Simulation summary

Compound	Symmetry	Case	Method	Remark	Result
hexagonal La2O3	P-3m1	Ge on La's site next to N on O's site, charge +1, spin 1/2, on the O site with 4 La at a mean 2.39 Å, about C1 symmetry, nucleus: La with 6 O at 2.35 to 2.75 Å and 1 N at 2.61 Å, 2.61 Å from the atom with the most spin	HSE06 hybrid DFT	this charge is never the stable one	net spin on the atom (in its Voronoi cell) 0.002 electrons; net p spin on the atom (in its PAW sphere) 0.002 electrons; net d spin on the atom (in its PAW sphere) -0.001 electrons; net f spin on the atom (in its PAW sphere) 0.001 electrons
near-interfacial V_O defect with one N atom added, a-Al2O3 on a-InGaZnO4	-	5.1 Å into the amorphous Al2O3 from interface 2	HSE06 hybrid DFT	one site in one model; the defect moves or rebonds away from this site	net spin moment (charge state +5) 0.00 μB; length of the N atom's shortest bond, to O (charge state +5) 1.169 Å; intrinsic atomic orbital (IAO) charge of the N atom (charge state +5) 0.35 e
Ni_5 cluster on monolayer MoTe2	-	lowest form found, unreacted with the surface	r2SCAN+rVV10	this method missed its lab check; an atom lies within the surface; includes the cost of raising sunken adatoms to the surface; rests on an intact structure that is metastable against reacting with the surface	binding energy per atom against isolated adatoms (positive if bound) -0.75 eV; energy to detach one atom as an isolated adatom -2.94 eV
inward diffusion of B at the Rh(100) surface	-	1.7 B atoms/nm², from its most stable site up to 2.15 Å deep to that 2.15 to 4.3 Å deep	rev-vdW-DF2 + harmonic transition-state theory	not checked against measurements	log10 of the rate constant in s⁻¹ (200 °C) -6.9; log10 of the rate constant in s⁻¹ (300 °C) -3.4; log10 of the rate constant in s⁻¹ (400 °C) -0.9